Task: estimate the r2SCAN result for monoclinic AgTeO3 (No. 11).
Answer: 4d-projected electron count per Ag site in the occupied bands 9.9, occupied Ag 4d band centre relative to the VBM -1.78 eV, 5s-projected electron count per Te site in the occupied bands 1.1, occupied Te 5s band centre relative to the VBM -9.57 eV, 5p-projected electron count per Te site in the occupied bands 1.6 and occupied Te 5p band centre relative to the VBM -5.79 eV

Task: estimate the r2SCAN result for HfAuZn2 (F-43m).
Answer: 5d-projected electron count per Hf site in the occupied bands 3.8, mean energy of the filled hafnium 5d states measured from the Fermi level -3.12 eV, 5d-projected electron count per Au site in the occupied bands 9.5, mean energy of the filled gold 5d states measured from the Fermi level -5.94 eV, 3d-projected electron count per Zn site in the occupied bands 10 and mean energy of the filled zinc 3d states measured from the Fermi level -8.03 eV

Task: estimate the r2SCAN result for tetragonal SnF4 (No. 141).
Answer: 5s-projected electron count per Sn site in the occupied bands 0.6, occupied Sn 5s band centre relative to the VBM -5.63 eV, 5p-projected electron count per Sn site in the occupied bands 0.7, occupied Sn 5p band centre relative to the VBM -3.30 eV, 2p-projected electron count per F site in the occupied bands 5.6 and occupied F 2p band centre relative to the VBM -1.63 eV

Task: estimate the r²SCAN+rVV10 result for Au5Bi6 (C2/m).
Answer: 5d-projected electron count per Au site in the occupied bands 9.6, mean energy of the filled gold 5d states measured from the Fermi level -4.70 eV, 6s-projected electron count per Bi site in the occupied bands 1.9, mean energy of the filled bismuth 6s states measured from the Fermi level -11.00 eV, 6p-projected electron count per Bi site in the occupied bands 3.2 and mean energy of the filled bismuth 6p states measured from the Fermi level -3.25 eV

Q: What does r²SCAN+rVV10 give for trigonal YGaI (No. 164)?
A: The 4d-projected electron count per Y site in the occupied bands is 2.0, the 4s-projected electron count per Ga site in the occupied bands is 1.0, the mean energy of the filled gallium 4s states measured from the Fermi level is -7.07 eV, the 4p-projected electron count per Ga site in the occupied bands is 2.4, the mean energy of the filled gallium 4p states measured from the Fermi level is -2.90 eV and the 5p-projected electron count per I site in the occupied bands is 5.2.

Q: What does r²SCAN+rVV10 give for Cs2KGaAs2 (Ibam)?
A: The 5p-projected electron count per Cs site in the occupied bands is 5.9, the occupied Cs 5p band centre relative to the VBM is -9.65 eV, the 3p-projected electron count per K site in the occupied bands is 6.0, the occupied K 3p band centre relative to the VBM is -14.76 eV, the 4s-projected electron count per Ga site in the occupied bands is 1.1 and the occupied Ga 4s band centre relative to the VBM is -6.05 eV.

Q: What does r2SCAN give for Mg2Co3Ge (P63/mmc)?
A: The 3d-projected electron count per Co site in the occupied bands is 7.9, the mean energy of the filled cobalt 3d states measured from the Fermi level is -2.59 eV, the 4s-projected electron count per Ge site in the occupied bands is 1.6, the mean energy of the filled germanium 4s states measured from the Fermi level is -9.50 eV, the 4p-projected electron count per Ge site in the occupied bands is 3.7 and the mean energy of the filled germanium 4p states measured from the Fermi level is -4.03 eV.

Q: What does r2SCAN give for orthorhombic Co5Al3 (No. 65)?
A: The 3d-projected electron count per Co site in the occupied bands is 7.9, the mean energy of the filled cobalt 3d states measured from the Fermi level is -2.40 eV, the 3p-projected electron count per Al site in the occupied bands is 2.5 and the mean energy of the filled aluminum 3p states measured from the Fermi level is -4.25 eV.

Q: What does r2SCAN give for tetragonal La8RhAu5 (No. 82)?
A: The 5d-projected electron count per Au site in the occupied bands is 9.5 and the mean energy of the filled gold 5d states measured from the Fermi level is -5.11 eV.

Task: estimate the r²SCAN+U result for orthorhombic Na2CoGeO4 (No. 31).
Answer: 2p-projected electron count per O site in the occupied bands 5.2 and occupied O 2p band centre relative to the VBM -2.89 eV

Q: What does r²SCAN+rVV10 give for monoclinic Ba6Pt2AsI3 (No. 12)?
A: The 5p-projected electron count per Ba site in the occupied bands is 6.0, the mean energy of the filled barium 5p states measured from the Fermi level is -14.44 eV, the 5d-projected electron count per Pt site in the occupied bands is 9.5, the mean energy of the filled platinum 5d states measured from the Fermi level is -3.17 eV, the 4s-projected electron count per As site in the occupied bands is 1.8 and the mean energy of the filled arsenic 4s states measured from the Fermi level is -9.93 eV.

Q: What does r²SCAN+U give for monoclinic MgNiGe2O6 (No. 15)?
A: The 2p-projected electron count per O site in the occupied bands is 5.1 and the occupied O 2p band centre relative to the VBM is -3.10 eV.

Q: What does r2SCAN give for SmFeSi (P4/nmm)?
A: The 5d-projected electron count per Sm site in the occupied bands is 2.3, the mean energy of the filled samarium 5d states measured from the Fermi level is -2.21 eV, the 3d-projected electron count per Fe site in the occupied bands is 6.8, the mean energy of the filled iron 3d states measured from the Fermi level is -2.58 eV, the 3p-projected electron count per Si site in the occupied bands is 3.2 and the mean energy of the filled silicon 3p states measured from the Fermi level is -2.99 eV.

Task: estimate the r2SCAN result for cubic LiCeNi4 (No. 216).
Answer: 5d-projected electron count per Ce site in the occupied bands 3.1, mean energy of the filled cerium 5d states measured from the Fermi level -2.68 eV, 4f-projected electron count per Ce site in the occupied bands 1.0, mean energy of the filled cerium 4f states measured from the Fermi level -1.26 eV, 3d-projected electron count per Ni site in the occupied bands 8.8 and mean energy of the filled nickel 3d states measured from the Fermi level -1.97 eV

Task: estimate the r²SCAN+rVV10 result for orthorhombic Ca5Sb2P (No. 62).
Answer: 5s-projected electron count per Sb site in the occupied bands 1.8, occupied Sb 5s band centre relative to the VBM -9.12 eV, 5p-projected electron count per Sb site in the occupied bands 5.0, occupied Sb 5p band centre relative to the VBM -2.22 eV, 3p-projected electron count per P site in the occupied bands 5.0 and occupied P 3p band centre relative to the VBM -2.56 eV

Q: What does r2SCAN give for beta-Zn2P2O7?
A: The 3d-projected electron count per Zn site in the occupied bands is 10, the occupied Zn 3d band centre relative to the VBM is -4.12 eV, the 3p-projected electron count per P site in the occupied bands is 1.1, the occupied P 3p band centre relative to the VBM is -5.97 eV, the 2p-projected electron count per O site in the occupied bands is 5.1 and the occupied O 2p band centre relative to the VBM is -3.44 eV.

Q: What does r2SCAN give for monoclinic Si (No. 11)?
A: The 3p-projected electron count per Si site in the occupied bands is 2.8 and the occupied Si 3p band centre relative to the VBM is -3.86 eV.

Q: What does r2SCAN give for orthorhombic Ca4GaSb (No. 62)?
A: The 4s-projected electron count per Ga site in the occupied bands is 1.6, the occupied Ga 4s band centre relative to the VBM is -5.76 eV, the 4p-projected electron count per Ga site in the occupied bands is 4.0, the occupied Ga 4p band centre relative to the VBM is -0.99 eV, the 5s-projected electron count per Sb site in the occupied bands is 1.8 and the occupied Sb 5s band centre relative to the VBM is -9.43 eV.

Q: What does r2SCAN give for triclinic Mn2Pd5Pt2 (No. 2)?
A: The 3d-projected electron count per Mn site in the occupied bands is 5.4, the mean energy of the filled manganese 3d states measured from the Fermi level is -2.97 eV, the 4d-projected electron count per Pd site in the occupied bands is 9.3, the mean energy of the filled palladium 4d states measured from the Fermi level is -2.63 eV, the 5d-projected electron count per Pt site in the occupied bands is 9.1 and the mean energy of the filled platinum 5d states measured from the Fermi level is -3.06 eV.

Task: estimate the r2SCAN result for orthorhombic CuAu3F9 (No. 20).
Answer: 3d-projected electron count per Cu site in the occupied bands 9.1, occupied Cu 3d band centre relative to the VBM -2.22 eV, 5d-projected electron count per Au site in the occupied bands 8.9, occupied Au 5d band centre relative to the VBM -2.86 eV, 2p-projected electron count per F site in the occupied bands 5.6 and occupied F 2p band centre relative to the VBM -3.70 eV

Q: What does r2SCAN give for orthorhombic Sc6Co2Ga (No. 71)?
A: The 3d-projected electron count per Sc site in the occupied bands is 1.8, the mean energy of the filled scandium 3d states measured from the Fermi level is -1.39 eV, the 3d-projected electron count per Co site in the occupied bands is 8.0, the mean energy of the filled cobalt 3d states measured from the Fermi level is -1.72 eV, the 4s-projected electron count per Ga site in the occupied bands is 1.3 and the mean energy of the filled gallium 4s states measured from the Fermi level is -6.32 eV.

Q: What does r2SCAN give for hexagonal DyCuGe (No. 186)?
A: The 4p-projected electron count per Ge site in the occupied bands is 3.4 and the mean energy of the filled germanium 4p states measured from the Fermi level is -2.91 eV.

Task: estimate the r2SCAN result for LaScAs2 (R-3m).
Answer: 5d-projected electron count per La site in the occupied bands 2.0, 4f-projected electron count per La site in the occupied bands 0.2, mean energy of the filled lanthanum 4f states measured from the Fermi level -1.46 eV, 3d-projected electron count per Sc site in the occupied bands 1.6, 4s-projected electron count per As site in the occupied bands 1.6 and mean energy of the filled arsenic 4s states measured from the Fermi level -10.04 eV

Task: estimate the r²SCAN+rVV10 result for monoclinic C6H4N4S3 (No. 14).
Answer: 2p-projected electron count per C site in the occupied bands 2.5, occupied C 2p band centre relative to the VBM -5.41 eV, 1s-projected electron count per H site in the occupied bands 0.6, occupied H 1s band centre relative to the VBM -6.07 eV, 2p-projected electron count per N site in the occupied bands 3.4 and occupied N 2p band centre relative to the VBM -3.52 eV